## hexagonal Fe3SiTe2 (P6_3/mmc, No. 194)
rVV10 results
electronic density of states near the Fermi level (within about 0.4 eV): 0.922 states/eV per atom
spin polarization near E_F: -32.00 %
arithmetic mean of the Voigt and Reuss shear moduli: 21.34 GPa
Hill Young's modulus E_H: 55.93 GPa
second-order elastic constant C11: 124.0 GPa
second-order elastic constant C12: 64.14 GPa